DFT results

SevenNet-l3i5 (machine-learned potential) gives LiZrNO in Pmmn, no. 59 an enthalpy of formation of -2.06 eV per atom.
DFT-LDA predicts that Mg₃Pd₂Cu in P4/mmm, no. 123 has an enthalpy of formation of -0.51 eV per atom.
DFT-LDA predicts that Mg₂SiSn in I4/mmm, no. 139 has an enthalpy of formation of -0.02 eV per atom.
r²SCAN gives BaMgTe2 in R-3m an enthalpy of formation of -1.47 eV per atom.
r2SCAN+SOC predicts that Pb4HgS3Se2 in I4mm has an enthalpy of formation of -0.46 eV per atom.
PET-OMat-S (machine-learned potential) predicts that VAg₄ in C2/m, no. 12 has an enthalpy of formation of 0.24 eV per atom.
HSE predicts that ZrGa₂Al₃ in P-4m2, no. 115 has an enthalpy of formation of -0.30 eV per atom.
PET-OMat-S+D3(BJ) (machine-learned potential) gives KHBr₂ in P6₃/mmc, no. 194 an enthalpy of formation of -1.21 eV per atom.
HSE predicts that Ba₃CaBiTe₂Br in Immm, no. 71 has an enthalpy of formation of -1.77 eV per atom.
GGA-PBEsol gives Cd₄HgS₄Se in R3m, no. 160 an enthalpy of formation of -0.54 eV per atom.
r2SCAN+SOC predicts that VNbWC₃ in I4mm, no. 107 has an enthalpy of formation of -0.33 eV per atom.
WC gives Sr₃W₂O₉ in R-3m, no. 166 (remark: doubtful: it includes the strain energy of another functional's geometry) an enthalpy of formation of -2.74 eV per atom.
r²SCAN predicts that Ta₃NbMo₂ in P4/mmm, no. 123 has an enthalpy of formation of -0.13 eV per atom.
HSE gives Ni₄LiSb in C2/m, no. 12 an enthalpy of formation of -0.12 eV per atom.
SevenNet-l3i5 (machine-learned potential) predicts that GaAlB₂P₄ in Amm2, no. 38 has an enthalpy of formation of -0.34 eV per atom.
Measurements on ZnSiO3 (phase not stated) find a formation enthalpy of -1260 kJ/mol (298 K). RPA@r2SCAN predicts that ZnSiO₃ in R3c, no. 161 has an enthalpy of formation of -2.35 eV per atom.
BLYP gives K3NaZn2Se4 in Cm (remark: doubtful: it includes the strain energy of another functional's geometry) an enthalpy of formation of -1.07 eV per atom.
AM05 predicts that LiRuGa₂ in Fm-3m, no. 225 has an enthalpy of formation of -0.34 eV per atom.
MACE-MPA-0 (machine-learned potential) predicts that TiZrZn2 in Fm-3m has an enthalpy of formation of -0.21 eV per atom.
MACE-MPA-0 (machine-learned potential) gives ZrNbSiC in P63mc an enthalpy of formation of -0.66 eV per atom.
WC gives YScO3 in Pnma (remark: doubtful: it includes the strain energy of another functional's geometry) an enthalpy of formation of -3.63 eV per atom.
r²SCAN predicts that Ca₂HgNP in P4/mmm, no. 123 has an enthalpy of formation of -0.67 eV per atom.
SOGGA predicts that In₄AlAs₂Bi₃ in Imm2, no. 44 has an enthalpy of formation of 0.04 eV per atom.
When CoAl (B2, Pm-3m) is measured, the formation enthalpy is -108.4 kJ/mol. SevenNet-l3i5 (machine-learned potential) gives CoAl in P2₁3, no. 198 an enthalpy of formation of -0.52 eV per atom.
r²SCAN predicts that RuPt₂ in I4/mmm, no. 139 has an enthalpy of formation of 0.13 eV per atom.
DFT-LDA predicts that BAl3P3As in Pm has an enthalpy of formation of -0.36 eV per atom.
HSE gives Li₂MgBr₄ in Cmmm, no. 65 an enthalpy of formation of -1.71 eV per atom.
r2SCAN+rVV10 gives Pd2Te2IBr3 in Pm an enthalpy of formation of -0.55 eV per atom.
r2SCAN+rVV10 predicts that HfRu2P2 in I4/mmm (remark: doubtful: it includes the strain energy of another functional's geometry) has an enthalpy of formation of -0.85 eV per atom.
RPA@PBEsol gives Ni₂Al₂Ge in P-3m1, no. 164 (remark: doubtful: it includes the strain energy of another functional's geometry) an enthalpy of formation of -0.44 eV per atom.
DFT-LDA gives HgGa2SnAs4 in I-42m (remark: doubtful: it includes the strain energy of another functional's geometry) an enthalpy of formation of -0.16 eV per atom.
r²SCAN gives CaPdCuGe2 in I-4m2 an enthalpy of formation of -0.56 eV per atom.